Calculated properties

Crystal; Symmetry; Case; Theory; Remark; Result; experimental value
zircon-type HfSiO4; -; Ti–La complex (TiHf–LaHf), energetically preferred configuration in each charge state; HSE06 hybrid DFT; "the supercell may bias an open shell's anisotropy; not checked against measurements"; "slope of the formation energy with tensile biaxial strain in the (001) plane (charge 0) -182 meV/%; slope of the formation energy with tensile strain under uniaxial stress along [100] (charge 0, minimum over orientations) -110 meV/%; slope of the formation energy with tensile strain under uniaxial stress along [100] (charge 0, maximum over orientations) -62 meV/%"; -
ALD surface step MoO2I2* + B* → MoO2I* + BI* on Mo(321) with 16.2 nm⁻² of preadsorbed B; -; surface cell area 1.11 nm²; harmonic transition-state theory on optB88-vdW//rev-vdW-DF2; "the same calculation in rev-vdW-DF2 missed its lab check on clean surfaces' barriers; it may split as it lands; the search may have missed a lower arrangement of the layer; may be too fast, as any rise to the separated fragments isn't counted"; "log10 of the forward rate constant in s⁻¹ (200 °C, per site at unit coverages) 6.7; log10 of the forward rate constant in s⁻¹ (300 °C, per site at unit coverages) 7.8; log10 of the forward rate constant in s⁻¹ (400 °C, per site at unit coverages) 8.6"; -
Ir(111) surface with a 1/4 ML (2×2) oxygen overlayer in fcc hollow sites; -; "Nb atom (in Cl4Nb; bonded to 4 Cl, and to O and 2 Ir of the surface) of reacted NbCl5 (split into Cl4Nb (on Ir and O) and Cl (on Ir)), 0.98 nm⁻² coverage"; r2SCAN+rVV10; other products may be lower; "shortest bond length Nb-Cl 2.32 Å; longest bond length Nb-Cl 2.82 Å; bond length Nb-O (to the surface) 1.78 Å; shortest bond length Nb-Ir (to the surface) 2.61 Å; longest bond length Nb-Ir (to the surface) 3.18 Å; height above the adsorbate-free surface's top heavy atom 1.1 Å"; -
amorphous In2O3; -; "O atom (of a hydroxyl; neighbours In at 2.22 Å (which has 6 O), In at 2.25 Å (6 O), In at 2.27 Å (6 O); H at 0.985 Å; 0.98 Å from the defect) at interstitial H (charge +1; as a hydroxyl; nearest metals In at 2.4 Å, In at 2.7 Å, In at 2.8 Å, In at 2.9 Å and In at 3.7 Å)"; HSE06 ΔSCF on r2SCAN geometries; "a learned potential made the glass; without the cell's charged background, about 0.2 eV higher per unit of positive charge"; core-level O 1s binding-energy shift (relative to its element's mean in the defect-free film) 1.66 eV; -
amorphous Si3N4 with 4.3 NH2 and 4.3 NH per nm²; -; etch step (*N)2(*NH)SiF + HF(g) + HF(g) → (*N)(*NH)SiF2 + *NH + HF(g) (HF breaking the Si-N back bond (to *N), with a second HF as the proton's relay), at the Si that starts bonded to F at 1.61, N at 1.70, N at 1.78 and N at 1.82 Å, whose 1.78 Å bond breaks, 1.16 nm² cell; r2SCAN+rVV10; "one patch of a glass that a learned potential made; one site of one small amorphous model; the surface is metastable, as it has a lower form"; "highest occupied level of the slab (before the step, relative to vacuum) -4.74 eV; lowest unoccupied level of the slab (before the step, relative to vacuum) -0.89 eV"; -
outward F diffusion at the Ni-terminated (100) surface of δ-Ni2Si; -; b < a < c setting, least strongly bound F of an adlayer of 9.6 nm⁻² (5/cell), others kept on the surface, most stable subsurface site (≤ 2.15 Å deep) → most stable surface site; BEEF-vdW + harmonic transition-state theory on rescaled rev-vdW-DF2 geometries and vibrations; "not checked against measurements; the layer reconstructs the surface, and other reconstructions may be lower; a whole plane shifted sideways, so it may depend on the slab's size; the saddle leads to a state with another adatom moved"; "log10 of the rate constant in s⁻¹ (200 °C) 10.6; log10 of the rate constant in s⁻¹ (300 °C) 11.0; log10 of the rate constant in s⁻¹ (400 °C) 11.2"; -
NbP; I41md; free-standing 1.09 nm thick (112) film, 10 atomic layers, unlike faces with the top one Nb-terminated, with 3.4 F atoms/nm² adsorbed in an ordered layer on the top face; r2SCAN meta-GGA; magnetic here, unlike the bulk, perhaps spuriously; "relaxed interlayer spacing (layers 1 and 2 from the top) 0.181 Å; relaxed interlayer spacing (layers 2 and 3 from the top) 1.889 Å; relaxed interlayer spacing (layers 3 and 4 from the top) 0.387 Å"; -
amorphous oxide of In and Ga in the atomic ratio 1:2; -; "O atom (bonded to 1 In and 3 Ga; 2.68 Å from the defect) at interstitial H (charge -1; as a hydroxyl; nearest metals Ga at 2.4 Å, Ga at 2.4 Å, Ga at 2.5 Å, Ga at 2.7 Å and In at 2.9 Å)"; r2SCAN meta-GGA; "such values missed their lab check; a learned potential made the glass; metals trap two of the electrons, and in HSE06 such forms are almost never as stable as charge +1; includes a lasting rearrangement of the glass"; "quadrupole coupling C_Q of ¹⁷O -1.78 MHz; field-gradient asymmetry η 0.84"; -
uncovered (110) surface of SnO2 in the rutile structure; -; ligand transfer O* + Htfac → O-H* + tfac* (tfac = trifluoroacetylacetonate), which hands tfac to a top Sn atom (originally bonded to 5 O), 1.29 nm² surface cell; rev-vdW-DF2//r2SCAN+rVV10; "not checked against measurements; sensitive to the slab's thickness"; "adsorption energy before reaction (negative if bound) -1.46 eV; reaction energy (from the separated reactants to the product) -2.49 eV"; -
Ti; P63/mmc; As on Ti's site at the top of the slip by 1/3[-12-10] on (10-10); PBEsol on r2SCAN geometries; not checked against measurements; "segregation energy (on the site nearest the fault plane, negative if bound) 0.415 eV; segregation energy (on the lowest site near the fault, negative if bound) -0.271 eV"; -
amorphous SiOₓ with x = 1.75 (modelled as Si40O70); -; reaction Si-Si + HCl → Si-Cl + H-Si of one molecule with one Si-Si bond, at one 2.3 Å bond picked for a low product, with the attacked Si bonded to 3 O and 1 Si, and the leaving Si to 3 O and 1 Si at angles of 110°, 110° and 111° to the bond; r2SCAN on r2SCAN+rVV10 geometries; "not checked against measurements; the glass is a bond-switching model"; energy of the molecule beside the bond before it reacts (relative to the free gas and the empty glass) -0.20 eV; -
polar orthorhombic (Pca21) Hf0.5Zr0.5O2 with Y on 12.5% of the cation sites and F on 6.25% of the anion sites; -; stress-free, one quasi-random Hf14Zr14Y4O60F4 cell, uniform polarization reversal through the tetragonal structure; DFT (PBEsol); "not checked against measurements; the tetragonal structure is distorted"; "switching barrier 41.3 meV per formula unit; energy of the reversed state relative to the start, with the dopants left in place 2.2 meV per formula unit; spontaneous polarization (half the charge switched along c) 47.4 μC/cm²"; -
amorphous In-Ga-Zn oxide (In:Ga:Zn = 10:1:1); -; O atom (neighbours Zn at 1.94 Å (which has 5 O), In at 2.17 Å (6 O), In at 2.18 Å (6 O), In at 2.38 Å (6 O)), defect-free, quenched sample 5, 1 eV broadening, energy scale calibrated to ZnO's measured peak; r2SCAN with half a core hole; "not checked against measurements; a learned potential made the glass"; "peak cross-section of the O K-edge absorption (1st of 3 peaks) 0.86 Mb; peak cross-section of the O K-edge absorption (2nd of 3 peaks) 1.11 Mb; peak cross-section of the O K-edge absorption (3rd of 3 peaks) 0.97 Mb"; -
amorphous multicomponent oxide with In, Ga and Zn cations in a mole ratio of 1:3:2; -; "O atom (neighbours Ga at 1.83 Å (which has 4 O), Ga at 1.89 Å (4 O), Zn at 2.18 Å (5 O), In at 2.50 Å (6 O); 3.86 Å from the defect) at an O vacancy (charge +2; the missing O was bonded to 3 Ga; nearest metals Ga at 1.9 Å, Ga at 2.1 Å, Ga at 2.4 Å, Ga at 3.3 Å and Ga at 3.3 Å)"; LAK on r2SCAN geometries; "such values missed their lab check; a learned potential made the glass; includes a lasting rearrangement of the glass"; "quadrupole coupling C_Q of ¹⁷O 2.78 MHz; field-gradient asymmetry η 0.38"; -
amorphous In-Ga oxide (In:Ga = 1:1); -; "Ga atom (bonded to 4 O; to 5 O without the defect; 3.06 Å from the defect) at interstitial H (charge -1; as H on metal; nearest metals In at 1.8 Å, In at 2.0 Å, Ga at 3.1 Å, Ga at 3.5 Å and Ga at 3.7 Å)"; HSE06 on r2SCAN geometries; "such values missed their lab check; a learned potential made the glass; usually not the lowest form at this charge"; quadrupole coupling C_Q of ⁷¹Ga -21.9 MHz; -
monoclinic HfO2; P21/c; vacancy–N complex (VO–NO), 3-fold Hf-coordinated O site (mean distance 2.08 Å) and 3-fold Hf-coordinated O site (mean distance 2.08 Å), total magnetic moment 1 μB for q = +2 and 0 μB for q = +1, metastable configuration for q = +1; HISS; "one charge is never the lowest (negative U); the host also self-traps holes; such values missed their lab check"; emission width at 0 K (hole capture at charge +1) 0.54 eV; -
a shorted capacitor of polar (Pca21) Hf0.5Zr0.5O2 (001) between Ti-ended TiN(111) electrodes; -; 8 cation planes thick, ordered alloy, rock-salt TiN strained to fit the film, abrupt single-domain model, polarization counted from cubic fluorite, with 1/2 O added and 1/2 H added for each outermost cation at its top interface; spin-polarized r2SCAN+rVV10 on geometries relaxed without spin; not checked against measurements; energy difference between the polarities (polarized up minus down) -0.19 J/m²; -
amorphous oxide of Ga and Zn in the atomic ratio 1:2; -; "Ga atom (neighbours O at 1.85, 1.86 and 1.93 Å; H at 1.54 Å; nearest metal Ga at 3.03 Å; 1.54 Å from the defect) at an O vacancy holding one H (charge -1; as H on metal; the missing O was bonded to 1 Ga and 3 Zn; nearest metals Zn at 1.8 Å, Zn at 1.9 Å, Zn at 1.9 Å, Ga at 2.3 Å and Zn at 3.2 Å)"; LAK on r2SCAN geometries; "such values missed their lab check; a learned potential made the glass; metals trap two of the electrons, and in HSE06 such forms are almost never as stable as charge +1"; "quadrupole coupling C_Q of ⁷¹Ga -21.5 MHz; field-gradient asymmetry η 0.86"; -
hydroxylated anatase TiO2(001), with 4.7 terminal OH per nm²; -; "surface Ti atom (bonded to 5 O, and to F of the adsorbate; 1.6 Å below the adsorbate-free surface's top heavy atom) beside intact adsorbed XeF2, coverage 0.78 per nm²"; r2SCAN ΔSCF on r2SCAN+rVV10 geometries; "its lab check passed, but had no case like this; the real surface's full reconstruction is left out; its calibration, in a metal, may not carry over; at best metastable, as a reacted form is lower; less sure for a transition metal in a compound"; core-level Ti 2p3/2 binding energy (from the vacuum level of the adsorbate-free surface, calibrated to one measured line) 463.42 eV; -
diamond(100)-(2×1), with one H on each dimer atom; -; etch step (*C)2(*CH)CH + HF(g) → (*C)(*CH)CHF + *CH (HF breaking the C-C back bond), 1.01 nm² surface cell; HSE06-D3(BJ)//r2SCAN+rVV10 with a CCSD(T) cluster correction; r2SCAN+rVV10 missed its lab check on barriers; "activation barrier (from the adsorbed state) 4.87 eV; transition-state energy (relative to the separated reactants) 4.79 eV; reverse barrier 1.28 eV; overall barrier (largest rise from any state to a later one) 4.87 eV"; -
amorphous Na2Si2O5; -; reaction Na-O + NH3 → Na-NH2 + H-O of one molecule with one Na-O bond, at one 2.28 Å bond picked as typical, with the attacked Na bonded to 5 O, and the leaving O to 1 Si and 3 Na at angles of 86°, 99° and 134° to the bond; transition-state theory on r2SCAN+rVV10; "not checked against measurements; a learned potential made the glass; other bonds change too; may be several orders of magnitude too high; the search is unsure in glasses with a metal; includes a lasting rearrangement of the glass; no tunnelling or back reaction"; log10 of the rate per bond in s⁻¹ (in equilibrium with the gas at 1 bar, 25 °C) -23.1; -
solid C8H20Sb2 (SMILES C[CH2][Sb]([CH2]C)[Sb]([CH2]C)[CH2]C); -; molecular crystal, space group P21/c, Z = 4 in the primitive cell; r2SCAN-D4//rev-vdW-DF2; "the same calculation in rev-vdW-DF2 missed its lab check on differences between like compounds; melting and decomposition are ignored; the crystal's bond lengths may be wrong, to judge by measurements; the crystal's vibrations may need more k-points; the crystal's structure is less sure, from a coarse mesh"; "log10 of the vapor pressure in Pa (25 °C) -1.2; log10 of the vapor pressure in Pa (100 °C) 2.3; log10 of the vapor pressure in Pa (150 °C) 3.9; log10 of the vapor pressure in Pa (200 °C) 5.1; sublimation temperature at a vapor pressure of 1 Torr 369 K"; -
hydrogen-terminated germanium (100)-(2×1) with one hydrogen atom at each end of every dimer; -; "band of the rock of CH3 bonded to C (mixed with the rock of CH2 bonded to C and N; the 2nd highest in wavenumber of 3 such; one mode per cell) at the reacting site after the step Ge-H* + Hf(NEtMe)4 → Ge-Hf(NEtMe)3* + HNEtMe, cell area 1.3 nm²"; rev-vdW-DF2; the product may have lower forms; harmonic wavenumber 771 cm-1; -
AlN(0001), with three F for every four top Al atoms; -; "surface F atom (bonded to Al; 0.1 Å below the adsorbate-free surface's top heavy atom; one of 6 alike) beside intact adsorbed acetylacetone (enol), coverage 1.00 per nm²"; r2SCAN on r2SCAN+rVV10 geometries; "the slab has an unscreened polarization field; a bond of the surface opens"; "Bader charge of F (ground state) -0.86 e; Bader charge of F (with the core hole, counting its charge) -0.01 e; range of the initial-state F 1s shifts over the like atoms (highest less lowest) 0.34 eV"; -
reactant complex of the gas-phase ligand exchange Ni(tmeda)Cl2 + AlI3 → Ni(tmeda)ClI + AlClI2; -; "triplet; tmeda: tetramethylethylenediamine"; ωB97X-D3(BJ); -; "Ni-Cl distance (bond that the reaction breaks) 2.34 Å; Ni-Cl Mayer bond order (bond that the reaction breaks) 0.56; Al-I distance (bond that the reaction breaks) 2.51 Å; Al-I Mayer bond order (bond that the reaction breaks) 1.01; Ni-I distance (bond that the reaction forms) 4.88 Å; Ni-I Mayer bond order (bond that the reaction forms) 0.00"; -
Co; P63/mmc; (3-1-20) slab, vicinal, unreconstructed, terrace plane: (10-10), terrace termination: short d_12, edge termination: 2nd lowest PBEsol energy, min. CN: 5 (Co); LDA on rescaled PBEsol geometries; not checked against measurements; work function 4.7 eV; Co (phase not stated): work function 5 eV (typical literature value)
4H-SiC with SiO2 films on its polar faces; -; "C atom (bonded to 3 Si at 1.79 to 1.80 Å; 2.0 Å from the defect's centre; 5.9 Å into the 4H-SiC from the interface at the C face (000-1) of 4H-SiC) at a Si vacancy (charge -2; spin moment 2 μB; 3.8 Å into the 4H-SiC from the interface at the C face (000-1) of 4H-SiC) in a stack"; HSE06 ΔSCF; "atoms' shifts narrowly missed their lab check; one small model of the interface; the mean of any spin-split line"; core-level C 1s binding-energy shift (relative to the mean line inside the 4H-SiC without the defect) -2.61 eV; -
inward diffusion of H at the Si/Ti-terminated Ti5Si3(0001) surface; -; 2.1 H atoms/nm², from its most stable site up to 2.15 Å deep to that 2.15 to 4.3 Å deep; rev-vdW-DF2; not checked against measurements; "overall barrier (without zero-point energy) 0.37 eV; zero-point correction to the barrier 0.05 eV; rate prefactor (300 °C) 6.9e+12 s⁻¹"; -
amorphous multicomponent oxide with In, Ga and Zn cations in a mole ratio of 1:2:1; -; "O atom (bonded to 2 Ga and 1 Zn; 3.68 Å from the defect) at an O vacancy holding two H (charge +2; as one H on metal and a hydroxyl; the missing O was bonded to 2 Ga and 1 Zn; nearest metals Ga at 1.6 Å, Zn at 2.7 Å, Ga at 2.8 Å, Ga at 2.8 Å and Ga at 3.1 Å)"; HSE06 on r2SCAN geometries; "such values missed their lab check; a learned potential made the glass"; quadrupole coupling C_Q of ¹⁷O 5.18 MHz; -
HfS2 in space group P-3m1 doped to 1.7×10²¹ cm⁻³ with V on the Hf sublattice (11.1% of sites); -; bulk layered structure, periodically repeated neutral impurities, r2SCAN+rVV10 lattice of the pure host, spin-orbit coupling not included; TASK on r2SCAN+rVV10 geometries; not checked against measurements; "theoretical mean energy of the second-lowest majority-spin V d level in the gap (above the valence band edge) 0.61 eV; theoretical bottom of the second-lowest majority-spin V d level in the gap (above the valence band edge) 0.53 eV; theoretical top of the second-lowest majority-spin V d level in the gap (above the valence band edge) 0.63 eV; filling of the second-lowest majority-spin V d level in the gap 0.0 %; share on V of the second-lowest majority-spin V d level in the gap 81 %"; -
trigonal NbLiO3; -; Pt at an interstitial site (Pt_i), dopant-favourable growth limit, μ_Pt − μ_Pt(elemental) = 0 eV; r2SCAN with HSE06 band edges; "a lower state may be missing; an unsure finite-size correction; the guest may have taken a host atom's site; not checked against measurements"; "formation energy with Fermi level at valence band top (charge +6) -10.21 eV; formation energy with Fermi level at valence band top (charge +5) -9.58 eV; formation energy with Fermi level at valence band top (charge +4) -8.58 eV; formation energy with Fermi level in mid gap 1.48 eV"; -
HfC; Fm-3m; Co substituting for C (CoC), rich limits from the elemental reference phases or the onset of spontaneous vacancy formation, neglecting secondary compound phases; PBEsol on r2SCAN geometries; not checked against measurements; "solution energy (Hf-rich, Co from bulk Co) 3.62 eV; solution energy (C-rich, Co from bulk Co) 4.84 eV"; -